Relaxed structures from a DFT study of these cases:
- interstitial Ar in WC (P-6m2)
- a neutral C vacancy in WC (P-6m2)
- Ar trapped at a vacancy of C in WC (P-6m2)
- a neutral W vacancy in WC (P-6m2)
- Ar trapped at a vacancy of W in WC (P-6m2)
- Ar migration by the interstitial mechanism in WC (P-6m2); at rest Ar takes a site of C and pushes that atom out

They can include metastable forms, forms that only their symmetry keeps from distorting, and reference structures, such as a clean host or a free molecule. Many lattices were held, and may come from another functional. Learned potentials proposed many of the starting structures, and made any amorphous part.

A supercell (1 Ar, 64 C and 64 W atoms), relaxed in r2SCAN:
129
Lattice="0 0 11.3592 11.6671 0 0 -5.8336 10.104 0" pbc="T T T"
W 2.911 0.011 0
W 0.007 5.04 -0.001
W 5.847 5.059 -0.001
W -1.471 7.57 0
C 10.036 0.747 1.42
C 8.697 1.613 1.419
C 3.001 1.721 1.419
C 5.845 1.68 1.419
Ar 0.372 1.893 1.42
C -1.468 4.156 1.419
C 4.409 4.23 1.419
C 7.294 4.196 1.419
C 1.533 4.264 1.419
C -2.934 6.726 1.419
C -0.016 6.715 1.419
C 2.919 6.75 1.419
C 5.821 6.747 1.419
C 1.4 9.229 1.419
C -4.426 9.28 1.42
C -1.485 9.259 1.419
C 4.288 9.256 1.419
W 2.911 0.011 2.839
W 4.424 2.538 2.846
W 0.007 5.04 2.84
W 8.746 5.047 2.841
W 2.952 5.087 2.846
W 5.847 5.059 2.84
W -1.471 7.57 2.839
W 1.439 7.559 2.844
W 7.286 7.576 2.841
W -0.026 10.095 2.844
W 7.281 2.518 2.855
W 10.125 2.533 2.916
W 4.363 7.572 2.855
W 2.807 10.04 2.898
W 5.798 10.028 2.918
W 1.669 2.647 2.98
C 0.012 1.691 4.234
C 2.975 1.681 4.296
C 5.838 1.682 4.269
C 8.724 1.686 4.279
C -1.461 4.207 4.266
C 4.4 4.224 4.271
C 7.292 4.209 4.261
C 1.485 4.262 4.296
C -2.924 6.732 4.259
C -0.011 6.723 4.258
C 2.918 6.741 4.269
C 5.833 6.736 4.261
C 1.415 9.237 4.284
C 4.364 9.239 4.279
C -4.379 9.261 4.265
C -1.475 9.258 4.258
W 0 0.003 5.693
W -1.456 2.523 5.693
W 1.469 2.531 5.697
W 4.394 2.532 5.689
W 7.29 2.525 5.686
W 8.749 5.05 5.681
W 0 5.051 5.686
W 2.933 5.064 5.689
W 5.844 5.057 5.681
W -1.466 7.572 5.678
W 1.449 7.569 5.686
W 4.375 7.576 5.687
W 7.291 7.576 5.681
W -2.916 10.103 5.686
W -0.012 10.1 5.686
W 2.905 10.097 5.694
C 0.002 1.685 7.099
C 2.929 1.687 7.099
C 5.836 1.68 7.099
C 8.746 1.68 7.099
C -1.462 4.208 7.099
C 1.468 4.217 7.099
C 4.389 4.217 7.099
C 7.296 4.21 7.099
C -2.921 6.733 7.099
C -0.009 6.73 7.099
C 2.915 6.74 7.099
C 5.836 6.739 7.099
C -4.378 9.26 7.099
C -1.467 9.256 7.099
C 1.448 9.256 7.099
C 4.37 9.26 7.099
W 0 0.003 8.505
W -1.456 2.523 8.505
W 1.469 2.531 8.501
W 4.394 2.532 8.509
W 7.29 2.525 8.511
W 8.749 5.05 8.517
W 0 5.051 8.512
W 2.933 5.064 8.509
W 5.844 5.057 8.517
W -1.466 7.572 8.52
W 1.449 7.569 8.512
W 4.375 7.576 8.511
W 7.291 7.576 8.517
W -2.916 10.103 8.512
W -0.012 10.1 8.512
W 2.905 10.097 8.505
C 2.975 1.681 9.902
C 5.838 1.682 9.929
C 8.724 1.686 9.919
C -1.461 4.207 9.932
C 4.4 4.224 9.927
C 7.292 4.209 9.937
C 1.485 4.262 9.902
C -2.924 6.732 9.939
C -0.011 6.723 9.94
C 2.918 6.74 9.929
C 5.833 6.736 9.937
C 1.415 9.237 9.915
C 4.364 9.239 9.919
C -4.379 9.262 9.933
C -1.475 9.258 9.94
C 0.012 1.691 9.964
W 1.668 2.646 11.219
W 7.281 2.518 11.343
W 10.125 2.533 11.282
W 4.363 7.572 11.343
W 2.807 10.04 11.3
W 5.798 10.028 11.281
W 4.423 2.538 11.352
W 8.746 5.047 11.357
W 2.952 5.087 11.352
W 1.439 7.559 11.354
W 7.286 7.576 11.357
W -0.026 10.095 11.354

A supercell (1 Ar, 64 C and 64 W atoms), relaxed in r2SCAN:
129
Lattice="0 0 11.3592 11.6671 0 0 -5.8336 10.104 0" pbc="T T T"
W -1.457 7.576 0
W 1.458 7.576 0
C 2.958 1.698 1.399
C 5.833 1.685 1.407
C 8.707 1.699 1.4
C -1.485 4.225 1.404
C 1.483 4.223 1.404
C 4.391 4.225 1.411
C 7.275 4.226 1.411
C -2.92 6.741 1.415
C -0.001 6.725 1.425
C 2.92 6.74 1.415
C 5.834 6.73 1.411
C 4.379 9.25 1.415
C -4.379 9.25 1.415
C -1.46 9.262 1.422
C 1.46 9.262 1.422
Ar -0.002 1.725 1.475
W 4.426 2.538 2.84
W 7.24 2.539 2.84
W -0.001 5.033 2.846
W 2.945 5.083 2.842
W 5.834 5.061 2.84
W 8.721 5.084 2.842
W -1.456 7.573 2.84
W 1.456 7.573 2.84
W 4.368 7.554 2.843
W 7.3 7.554 2.843
W -2.901 10.097 2.84
W 0 10.101 2.84
W 2.901 10.098 2.84
W 1.716 2.631 2.879
W 9.951 2.632 2.879
W 5.835 9.906 2.908
C -0.654 1.508 4.196
C 0.652 1.51 4.195
C 3.049 1.691 4.279
C 5.833 1.685 4.267
C 8.616 1.691 4.279
C -1.507 4.23 4.277
C 1.506 4.228 4.277
C 4.397 4.227 4.271
C 7.269 4.228 4.271
C -2.917 6.74 4.268
C -0.001 6.718 4.258
C 2.917 6.739 4.268
C 5.834 6.729 4.27
C -4.346 9.196 4.282
C 4.346 9.194 4.281
C -1.45 9.256 4.258
C 1.449 9.256 4.258
W 4.409 2.536 5.693
W 7.258 2.536 5.693
W 1.56 2.559 5.719
W 10.107 2.559 5.719
W 0 5.04 5.684
W 2.933 5.069 5.689
W 5.834 5.061 5.687
W 8.734 5.07 5.689
W -1.456 7.573 5.682
W 1.456 7.573 5.682
W 4.371 7.565 5.691
W 7.297 7.566 5.691
W -2.891 10.093 5.69
W 0 10.101 5.683
W 2.891 10.094 5.69
W 5.835 10.072 5.697
C 0 1.695 7.06
C 2.945 1.687 7.108
C 5.834 1.68 7.113
C 8.721 1.687 7.108
C -1.467 4.227 7.113
C 1.466 4.227 7.114
C 4.382 4.219 7.11
C 7.285 4.219 7.11
C -2.913 6.741 7.106
C 0 6.729 7.098
C 2.913 6.742 7.106
C 5.834 6.739 7.109
C -4.364 9.257 7.104
C -1.456 9.26 7.1
C 1.455 9.261 7.1
C 4.364 9.258 7.104
W 0.001 0.006 8.504
W 2.923 -0.001 8.516
W 5.834 0.001 8.523
W 8.745 -0.001 8.516
W -1.46 2.528 8.508
W 1.46 2.528 8.508
W 4.387 2.531 8.52
W 7.281 2.532 8.52
W 0 5.053 8.515
W 2.925 5.061 8.519
W 5.834 5.059 8.521
W 8.743 5.061 8.519
W -4.373 7.578 8.518
W -1.457 7.577 8.522
W 1.457 7.577 8.522
W 4.375 7.577 8.518
C 2.942 1.691 9.924
C 5.833 1.682 9.936
C 8.724 1.692 9.924
C -1.481 4.227 9.925
C 1.48 4.226 9.925
C 4.383 4.218 9.935
C 7.284 4.218 9.935
C -2.917 6.741 9.937
C 0 6.728 9.943
C 2.917 6.741 9.937
C 5.834 6.738 9.936
C -4.372 9.246 9.925
C 4.372 9.247 9.925
C -1.462 9.263 9.943
C 1.462 9.263 9.943
C 0 1.686 9.961
W 1.561 2.58 11.278
W 10.106 2.581 11.278
W 5.834 10.01 11.28
W 2.918 0.002 11.353
W 5.834 0 11.358
W 8.75 0.002 11.353
W 4.397 2.533 11.351
W 7.27 2.533 11.351
W 0 5.046 11.357
W 2.932 5.069 11.353
W 5.834 5.06 11.357
W 8.736 5.07 11.353
W -4.371 7.57 11.354
W 4.373 7.57 11.354

A supercell (1 Ar, 64 C and 64 W atoms), relaxed in r2SCAN:
129
Lattice="0 0 11.3592 11.6671 0 0 -5.8336 10.104 0" pbc="T T T"
W 8.746 0.004 -0.001
Ar 2.815 1.526 1.418
C -0.018 1.705 1.42
C 5.809 1.685 1.419
C 8.736 1.698 1.419
C 3.821 3.689 1.42
C -1.469 4.217 1.419
C 1.379 4.229 1.42
C 7.311 4.243 1.419
C 4.558 4.778 1.419
C -2.904 6.729 1.419
C -0.007 6.737 1.419
C 2.893 6.759 1.419
C 5.881 6.804 1.419
C -4.359 9.234 1.419
C -1.464 9.228 1.419
C 1.452 9.265 1.419
C 4.379 9.278 1.419
W 0.003 0.003 2.842
W 8.746 0.004 2.839
W 7.289 2.537 2.841
W 10.187 2.531 2.843
W -2.904 5.054 2.844
W -0.023 5.067 2.845
W -4.365 7.575 2.848
W -1.449 7.558 2.845
W 1.452 7.583 2.842
W 4.379 7.597 2.842
W -0.003 10.093 2.843
W 1.348 2.582 2.925
W 2.876 5.072 2.859
W 5.918 5.125 2.88
W -2.913 9.953 2.944
W 4.437 2.486 2.964
C -0.026 1.688 4.272
C 2.91 1.661 4.252
C 5.867 1.673 4.299
C 8.744 1.686 4.258
C -1.465 4.211 4.269
C 1.43 4.223 4.282
C 4.398 4.214 4.252
C 7.31 4.205 4.279
C -2.911 6.728 4.273
C 0 6.736 4.27
C 2.919 6.743 4.261
C 5.841 6.755 4.275
C -4.39 9.237 4.288
C -1.444 9.228 4.286
C 1.456 9.262 4.259
C 4.378 9.267 4.254
W 8.75 0 5.679
W 1.455 2.524 5.696
W 4.378 2.524 5.7
W 7.3 2.526 5.685
W 10.201 2.526 5.683
W -2.913 5.05 5.684
W -0.004 5.054 5.687
W 2.92 5.051 5.685
W 5.837 5.053 5.687
W -1.453 7.566 5.687
W 1.461 7.576 5.681
W 4.375 7.58 5.682
W 7.293 7.571 5.688
W -2.918 10.094 5.698
W 0.006 10.095 5.69
W 5.83 10.102 5.687
C -0.006 1.685 7.099
C 2.914 1.68 7.099
C 5.838 1.679 7.099
C 8.749 1.679 7.099
C -1.458 4.207 7.099
C 1.458 4.213 7.099
C 4.376 4.214 7.099
C 7.294 4.213 7.099
C -2.915 6.731 7.099
C 0.007 6.734 7.099
C 2.918 6.731 7.099
C 5.83 6.736 7.099
C -4.381 9.256 7.099
C -1.455 9.252 7.099
C 1.463 9.26 7.099
C 4.374 9.262 7.099
W 8.75 0 8.519
W 1.455 2.524 8.502
W 4.378 2.524 8.499
W 7.3 2.526 8.513
W 10.201 2.526 8.515
W -2.913 5.05 8.514
W -0.004 5.054 8.511
W 2.92 5.051 8.513
W 5.837 5.053 8.511
W -1.453 7.566 8.511
W 1.461 7.576 8.517
W 4.375 7.58 8.516
W 7.293 7.571 8.509
W -2.918 10.093 8.5
W 0.006 10.095 8.508
W 5.83 10.102 8.511
C -0.026 1.688 9.926
C 2.91 1.661 9.945
C 5.867 1.673 9.899
C 8.744 1.686 9.94
C -1.465 4.211 9.929
C 1.43 4.223 9.916
C 4.397 4.215 9.946
C 7.311 4.205 9.919
C -2.911 6.728 9.925
C 0.001 6.735 9.928
C 2.919 6.743 9.937
C 5.841 6.755 9.923
C -4.39 9.237 9.909
C -1.443 9.227 9.912
C 1.456 9.262 9.939
C 4.378 9.267 9.944
W 4.437 2.486 11.235
W 1.348 2.582 11.274
W 2.877 5.073 11.339
W 5.918 5.125 11.318
W -4.365 7.575 11.35
W -2.913 9.953 11.253
W 0.003 0.003 11.356
W 7.289 2.537 11.357
W 10.187 2.531 11.356
W -2.904 5.054 11.354
W -0.023 5.067 11.353
W -1.449 7.558 11.353
W 1.452 7.583 11.356
W 4.379 7.597 11.355
W -0.003 10.093 11.355

A supercell (1 Ar, 64 C and 64 W atoms), relaxed in r2SCAN:
129
Lattice="0 0 11.3592 11.6671 0 0 -5.8336 10.104 0" pbc="T T T"
C 2.942 1.705 1.437
C 5.834 1.686 1.422
C 8.725 1.706 1.436
C -1.491 4.22 1.436
C 1.49 4.22 1.438
C 4.389 4.218 1.421
C 7.277 4.218 1.421
C -2.919 6.734 1.422
C 0 6.731 1.416
C 2.919 6.734 1.423
C 5.834 6.719 1.421
C -4.382 9.229 1.437
C 4.382 9.228 1.438
C -1.462 9.263 1.416
C 1.462 9.264 1.416
Ar -0.002 1.684 1.59
W 4.398 2.529 2.844
W 7.27 2.529 2.843
W 0 5.055 2.842
W 2.933 5.067 2.844
W 5.835 5.051 2.838
W 8.736 5.068 2.843
W -1.458 7.577 2.837
W 1.459 7.577 2.837
W 4.369 7.555 2.844
W 7.3 7.555 2.844
W -2.913 10.101 2.841
W 0 10.103 2.837
W 2.913 10.101 2.842
W 1.58 2.594 2.943
W 10.088 2.595 2.943
W 5.835 9.964 2.943
C 0 1.683 4.257
C 2.954 1.685 4.274
C 5.834 1.679 4.262
C 8.713 1.685 4.274
C -1.479 4.241 4.274
C 1.479 4.24 4.275
C 4.385 4.214 4.263
C 7.284 4.214 4.263
C -2.913 6.737 4.262
C 0 6.733 4.254
C 2.914 6.737 4.262
C 5.834 6.725 4.263
C -4.358 9.228 4.274
C 4.359 9.228 4.275
C -1.46 9.262 4.254
C 1.46 9.262 4.254
W 1.466 2.529 5.673
W 4.388 2.527 5.68
W 7.28 2.527 5.68
W 10.203 2.529 5.673
W 0 5.062 5.681
W 2.926 5.06 5.68
W 5.835 5.051 5.68
W 8.743 5.06 5.68
W -1.457 7.577 5.678
W 1.459 7.577 5.678
W 4.373 7.565 5.68
W 7.297 7.565 5.68
W -2.906 10.097 5.681
W 0.001 10.102 5.678
W 2.907 10.097 5.681
W 5.834 10.095 5.673
C 0 1.683 7.028
C 2.944 1.675 7.076
C 5.834 1.679 7.094
C 8.724 1.675 7.076
C -1.465 4.236 7.076
C 1.465 4.236 7.075
C 4.38 4.212 7.094
C 7.287 4.212 7.095
C -2.913 6.737 7.094
C 0 6.735 7.101
C 2.913 6.737 7.093
C 5.834 6.729 7.094
C -4.354 9.242 7.076
C 4.355 9.242 7.075
C -1.458 9.261 7.101
C 1.459 9.261 7.101
W 1.523 2.564 8.425
W 10.144 2.563 8.426
W 5.833 10.028 8.425
W 4.393 2.527 8.512
W 7.275 2.527 8.512
W 0.002 5.053 8.513
W 2.927 5.065 8.511
W 5.834 5.051 8.513
W 8.741 5.065 8.512
W -1.457 7.577 8.518
W 1.459 7.577 8.518
W 4.369 7.561 8.511
W 7.299 7.561 8.512
W -2.913 10.101 8.514
W 0.001 10.102 8.518
W 2.916 10.101 8.513
C 0.003 1.682 9.371
C 2.937 1.713 9.925
C 5.834 1.684 9.931
C 8.731 1.712 9.924
C -1.493 4.211 9.924
C 1.495 4.212 9.925
C 4.388 4.217 9.93
C 7.279 4.217 9.929
C -2.918 6.734 9.931
C -0.001 6.733 9.94
C 2.918 6.734 9.931
C 5.833 6.72 9.93
C -4.391 9.229 9.924
C 4.391 9.228 9.925
C -1.461 9.263 9.94
C 1.46 9.263 9.94
C 0.006 1.679 10.676
W 10.031 2.628 11.348
W 2.914 0.001 11.355
W 8.755 0.001 11.355
W 4.411 2.532 11.352
W 7.258 2.531 11.352
W 1.639 2.629 11.351
W 0.001 5.047 11.355
W 2.94 5.078 11.353
W 5.834 5.051 11.358
W 8.728 5.078 11.352
W 4.364 7.544 11.353
W 7.304 7.543 11.352
W -1.457 7.577 11.357
W 1.459 7.577 11.357
W 5.834 9.894 11.351
W 0.001 10.102 11.357

A supercell (1 Ar, 63 C and 64 W atoms), relaxed in r2SCAN:
128
Lattice="0 0 11.3592 11.6671 0 0 -5.8336 10.104 0" pbc="T T T"
W 2.911 0.002 -0.001
W 5.833 0 0
W -1.46 7.576 0
W 1.459 7.576 0.001
Ar -0.001 1.682 1.42
C 2.919 1.706 1.42
C 5.833 1.689 1.42
C 8.747 1.706 1.42
C -1.48 4.199 1.419
C 1.479 4.199 1.42
C 4.385 4.214 1.42
C 7.282 4.214 1.42
C -2.922 6.732 1.42
C -0.001 6.728 1.42
C 2.922 6.732 1.42
C 5.834 6.724 1.42
C -4.394 9.247 1.42
C 4.393 9.248 1.42
C -1.465 9.264 1.42
C 1.464 9.265 1.42
W 2.911 0.002 2.841
W 5.833 0 2.839
W 8.756 0.002 2.841
W 4.39 2.529 2.842
W 7.277 2.529 2.842
W 0 5.044 2.841
W 2.928 5.061 2.842
W 5.834 5.05 2.841
W 8.74 5.061 2.842
W -1.46 7.576 2.839
W 1.459 7.576 2.839
W 4.372 7.562 2.842
W 7.296 7.562 2.842
W 1.555 2.58 2.925
W 10.113 2.58 2.925
W 5.834 9.991 2.925
C 0 1.682 4.243
C 2.941 1.688 4.275
C 5.833 1.683 4.263
C 8.726 1.688 4.275
C -1.475 4.227 4.274
C 1.475 4.227 4.275
C 4.381 4.212 4.264
C 7.286 4.212 4.264
C -2.917 6.734 4.262
C -0.001 6.73 4.256
C 2.917 6.734 4.262
C 5.834 6.728 4.264
C -4.368 9.237 4.275
C 4.367 9.238 4.275
C -1.463 9.263 4.256
C 1.462 9.263 4.256
W 1.46 2.526 5.693
W 4.382 2.526 5.684
W 7.286 2.526 5.684
W 10.207 2.526 5.693
W 0 5.054 5.686
W 2.922 5.055 5.684
W 5.834 5.05 5.681
W 8.746 5.055 5.684
W -1.459 7.577 5.679
W 1.459 7.576 5.679
W 4.374 7.57 5.684
W 7.294 7.57 5.684
W -2.914 10.101 5.686
W 0 10.103 5.679
W 2.914 10.101 5.686
W 5.834 10.1 5.693
C 0 1.683 7.099
C 2.922 1.683 7.099
C 5.833 1.679 7.099
C 8.745 1.683 7.099
C -1.461 4.213 7.099
C 1.461 4.213 7.099
C 4.377 4.209 7.099
C 7.29 4.209 7.099
C -2.914 6.736 7.099
C 0 6.734 7.099
C 2.914 6.736 7.099
C 5.834 6.733 7.099
C -4.373 9.256 7.099
C -1.459 9.261 7.099
C 1.458 9.261 7.099
C 4.372 9.256 7.099
W 1.46 2.526 8.505
W 4.382 2.526 8.515
W 7.286 2.526 8.514
W 10.207 2.526 8.506
W 0 5.054 8.512
W 2.922 5.055 8.515
W 5.834 5.05 8.518
W 8.746 5.055 8.514
W -1.459 7.577 8.52
W 1.459 7.576 8.52
W 4.374 7.57 8.515
W 7.294 7.57 8.515
W -2.914 10.101 8.512
W 0 10.103 8.52
W 2.914 10.101 8.513
W 5.834 10.1 8.505
C 2.94 1.688 9.924
C 5.833 1.683 9.937
C 8.726 1.688 9.925
C -1.475 4.227 9.924
C 1.474 4.226 9.924
C 4.381 4.212 9.935
C 7.286 4.212 9.935
C -2.917 6.735 9.936
C 0 6.73 9.943
C 2.917 6.734 9.937
C 5.834 6.728 9.934
C -4.368 9.238 9.924
C 4.367 9.237 9.924
C -1.463 9.263 9.943
C 1.462 9.264 9.943
C 0 1.682 9.956
W 1.555 2.58 11.273
W 10.113 2.58 11.274
W 5.834 9.991 11.273
W 8.756 0.002 11.358
W 4.39 2.529 11.357
W 7.277 2.529 11.357
W 0 5.044 11.358
W 2.928 5.061 11.357
W 5.834 5.05 11.358
W 8.74 5.061 11.356
W 4.372 7.561 11.357
W 7.296 7.562 11.356

A supercell (1 Ar, 64 C and 63 W atoms), relaxed in r2SCAN:
128
Lattice="0 0 11.3592 11.6671 0 0 -5.8336 10.104 0" pbc="T T T"
W 4.381 2.529 0.006
W 7.284 2.529 0.006
W -1.452 2.571 0.011
W 1.45 2.572 0.011
W 5.833 5.044 0.006
W -2.917 5.052 0.003
W 0 5.061 0.004
W 2.916 5.051 0.003
W -4.331 7.56 0.011
W -1.45 7.572 0.003
W 1.449 7.572 0.003
W 4.33 7.561 0.011
W -2.88 10.073 0.011
W -0.001 10.103 0.003
W 2.88 10.074 0.011
C 2.912 1.681 1.406
C 5.833 1.683 1.427
C 8.753 1.681 1.407
C -1.465 4.218 1.42
C 1.463 4.218 1.421
C 4.375 4.209 1.428
C 7.291 4.209 1.427
C -2.912 6.727 1.421
C -0.001 6.735 1.424
C 2.912 6.727 1.421
C 5.833 6.74 1.406
C -1.449 9.261 1.421
C 1.448 9.262 1.42
C 0 1.814 1.513
C -4.261 9.195 1.511
C 4.261 9.195 1.513
W -0.001 -0.001 2.793
W 5.833 0.001 2.843
W -1.456 2.542 2.846
W 1.455 2.543 2.846
W 4.377 2.527 2.844
W 7.289 2.527 2.843
W 5.833 5.049 2.844
W -0.001 5.06 2.847
W 2.918 5.05 2.844
W 8.748 5.05 2.843
W -4.36 7.571 2.846
W -1.451 7.573 2.847
W 1.45 7.573 2.847
W 4.358 7.571 2.846
W -2.904 10.093 2.846
W 2.903 10.093 2.846
C -0.001 1.678 4.255
C 2.918 1.685 4.276
C 5.833 1.687 4.261
C 8.747 1.685 4.275
C -1.458 4.213 4.266
C 1.457 4.213 4.266
C 4.377 4.208 4.26
C 7.288 4.208 4.261
C -2.914 6.735 4.265
C -0.001 6.736 4.265
C 2.912 6.734 4.266
C 5.832 6.733 4.276
C -4.38 9.264 4.256
C -1.457 9.258 4.266
C 1.455 9.258 4.266
C 4.379 9.264 4.255
W -0.001 -0.001 5.673
W 2.914 0.003 5.68
W 8.752 0.003 5.68
W 1.459 2.522 5.68
W 4.375 2.525 5.681
W 7.291 2.525 5.681
W 10.206 2.522 5.68
W -2.916 5.052 5.679
W 0 5.051 5.682
W 2.916 5.051 5.68
W 5.833 5.051 5.681
W -1.459 7.577 5.682
W 1.458 7.577 5.682
W 4.379 7.578 5.68
W 7.287 7.578 5.68
W -0.001 10.102 5.679
C -0.001 1.667 7.115
C 2.921 1.686 7.085
C 5.832 1.687 7.102
C 8.744 1.687 7.085
C -1.461 4.213 7.097
C 1.46 4.213 7.097
C 4.378 4.207 7.103
C 7.288 4.208 7.102
C -2.916 6.732 7.098
C -0.001 6.736 7.101
C 2.913 6.732 7.097
C 5.833 6.73 7.085
C -4.39 9.269 7.114
C -1.455 9.261 7.098
C 1.454 9.261 7.097
C 4.388 9.27 7.115
W 2.946 0 8.514
W 5.833 0.003 8.519
W 8.72 -0.001 8.514
W 4.38 2.529 8.523
W 7.285 2.529 8.523
W 1.472 2.55 8.514
W 10.193 2.551 8.514
W 2.92 5.049 8.519
W 5.833 5.045 8.523
W 8.746 5.049 8.519
W 0 5.063 8.517
W -1.449 7.571 8.517
W 1.448 7.571 8.517
W 4.36 7.552 8.514
W 7.305 7.551 8.514
W -5.834 10.103 8.551
C -0.001 1.975 9.818
C -4.125 9.117 9.819
C 4.123 9.116 9.818
C 5.833 1.684 9.942
C -1.469 4.228 9.944
C 1.466 4.228 9.945
C 4.375 4.209 9.941
C 7.29 4.209 9.942
C -2.906 6.719 9.944
C -0.002 6.736 9.937
C 2.904 6.718 9.945
C -1.439 9.26 9.944
C 1.437 9.26 9.944
C 2.92 1.686 9.966
C 8.745 1.686 9.965
C 5.832 6.731 9.966
Ar 11.664 0.001 11.061
